Simulation summary

At the WC level, CsBa [Pm-3m] shows a DOS near E_F (about ±0.4 eV) of 1.695 states/eV per atom. According to LDA, the Bi(Ti) defect in CNTaTi [R3m] (1 in 13) has a DOS near E_F (about ±0.4 eV) of 0.326 states/eV per atom. At the LDA level, N5Ta4 [I4/m] shows a DOS near E_F (about ±0.4 eV) of 0.200 states/eV per atom. According to vdW-DF-C09, Al3Co3NbTi [R-3m] has a DOS near E_F (about ±0.4 eV) of 0.741 states/eV per atom.